Pt(111) on La2SiO5(−101) (X1 oxyorthosilicate structure); r²SCAN+rVV10 with HSE06 band edges; electron Schottky barrier 3.82 eV
β-Al₁.₅In₀.₂₅Ga₀.₂₅O₃/β-Ga₁.₅Al₀.₅O₃ interface, pseudomorphic on β-Al₁.₅In₀.₂₅Ga₀.₂₅O₃(001); a dielectric-dependent hybrid+SOC; band offset CBM(β-Ga1.5Al0.5O3) − CBM(β-Al1.5In0.25Ga0.25O3) -0.464 eV; calculated band gap of β-Al₁.₅In₀.₂₅Ga₀.₂₅O₃ 6.341 eV; calculated band gap of β-Ga1.5Al0.5O3 5.608 eV
interface between LaScO₃ and 4H-SiC; r²SCAN (remark: a learned potential made the glass); volumetric mass density of the gate dielectric 5.050 g/cc; insulator ε_∞ 4.164
amorphous Al0.8Sn0.2O1.37N0.15 on GaN; dielectric-dependent PBE0 (remark: a learned potential made the glass); calculated insulator band gap 4.854 eV
Ta₂C (011̄1) (P3̄m1) grown on As₂SO₆ (001) (P2₁2₁2); r²SCAN+rVV10; shortest film–substrate distance 1.92 Å; interface dipole (ID) -0.62 eV
β-Ga₁.₅Al₀.₅O₃/β-Ga₀.₇₅Al₁.₂₅O₃ interface, pseudomorphic on β-Al₀.₇₅Ga₁.₂₅O₃(2̄01); a dielectric-dependent hybrid+SOC; band offset CBM(β-Ga0.75Al1.25O3) − CBM(β-Ga1.5Al0.5O3) 0.728 eV; calculated band gap of β-Ga1.5Al0.5O3 5.610 eV; calculated band gap of β-Ga0.75Al1.25O3 6.578 eV
P6/mmm HfB2(10-11) on I41md TaP(103); r²SCAN+rVV10; work of separation W_sep 2.82 J m-2; shortest film–substrate distance 1.96 Å; junction contact potential -0.59 eV
Nb3Ga on CdSe(000-1); r²SCAN; interfacial energy σ 0.13 J m-2
Pbam PbZrO3(001), distorted by relaxation, on Fm-3m Al(100); r²SCAN+rVV10 (remark: carriers leaked into the film; this method missed its lab check); out-of-plane ε_∞ of the film 5.77
Au (001) deposited on TaC (001); r²SCAN+rVV10; work of separation W_sep 2.07 J m-2; adhesion energy W_ad (capped at twice the metal's surface energy) 2.07 J m-2; θ_c 61 °; equilibrium interfacial distance d_0 2.39 Å
GeSe (100) (Pnma) grown on La₂SiO₅ (100) (P2₁/c); r²SCAN+rVV10; work of separation W_sep 0.65 J m-2; shortest film–substrate distance 1.92 Å; interface dipole (ID) 1.71 eV
P43212 ZnP2(001) on F-43m ZnTe(110); r²SCAN+rVV10 with HSE06 band edges; band offset VBM(ZnP₂) − VBM(ZnTe) -0.21 eV; band offset CBM(ZnP₂) − CBM(ZnTe) -0.12 eV
LaS on c-BN(110); r²SCAN; interfacial energy σ 3.18 J m-2
NbRuSb (100) (F4̄3m)/ZnIn₂Te₄ (100) (I4̄) heterojunction; r²SCAN+rVV10 with HSE06 band edges; band offset VBM(NbRuSb) − VBM(ZnIn₂Te₄) 0.04 eV; band offset CBM(NbRuSb) − CBM(ZnIn₂Te₄) -0.42 eV
Fm-3m Cu(110) on Imma MgB7(011); r²SCAN+rVV10 (remark: this method failed a lab check: work of separation); work of separation W_sep 3.19 J m-2
Ni (111) deposited on TaSi₂ (101̄1); r²SCAN+rVV10 (remark: this method failed its lab check); work of separation W_sep 4.12 J m-2; adhesion energy W_ad (capped at twice the metal's surface energy) 4.12 J m-2; θ_c 48 °
TiRu (100) (Pm3̄m) contact on La₂SiO₅ (010) (P2₁/c); r²SCAN+rVV10 with HSE06 band edges (remark: this method failed a lab check: a barrier's change between two metals on one substrate); electron Schottky barrier 1.12 eV; hole Schottky barrier 5.12 eV
β-AlGaO3/β-Ga1.5Al0.5O3 interface, pseudomorphic on β-Ga1.5Al0.5O3(001); a dielectric-dependent hybrid+SOC (remark: this method failed a lab check: barrier for holes); band offset VBM(β-AlGaO3) − VBM(β-Ga1.5Al0.5O3) -0.131 eV
Pa-3 RuS2(100) on Fd-3m C(100); r²SCAN+rVV10; shortest film–substrate distance 1.63 Å
largely disordered Pt3Lu on amorphous Al2O3 with 2 O/nm² between them; r²SCAN (remark: a learned potential made the glass); workfunction of the detached gate metal 3.792 eV; unrelaxed work of separation 2.997 J m-2
Zn₀.₂₅Cd₀.₄₃₇₅Mg₀.₃₁₂₅Se/AlSb₀.₃₇₅As₀.₆₂₅ interface, pseudomorphic on InP(110); HSE06+SOC; band offset VBM(Zn₀.₂₅Cd₀.₄₃₇₅Mg₀.₃₁₂₅Se) − VBM(AlAs₀.₆₂₅Sb₀.₃₇₅) -1.199 eV; calculated band gap of Zn₀.₂₅Cd₀.₄₃₇₅Mg₀.₃₁₂₅Se 2.133 eV; calculated band gap of AlSb0.375As0.625 1.568 eV
MgAl₂Se₄/MoSTe heterobilayer; r²SCAN+rVV10; binding energy per unit area 14.16 meV/Å²; interlayer distance d 3.775 Å; interfacial dipole shift -0.045 eV
P6/mmm AlB2(0001) on 6H SiC(10-10); r²SCAN+rVV10; shortest film–substrate distance 1.91 Å
PtTe₂ monolayer in contact with NiSi₂ (111); r²SCAN+rVV10; unrelaxed work of separation W_sep 0.634 J m-2; monolayer–substrate separation 2.539 Å; contact work function 4.675 eV; vacuum level (VL) shift due to the added sheet -0.050 eV